{"compound": "ordered Hf0.75Zr0.25N", "space_group": "#139", "system": "ε_biax = +1.2% in the (110) plane", "method": "DFT (PBE)", "relative change in the (110) interplanar spacing [%]": -0.832}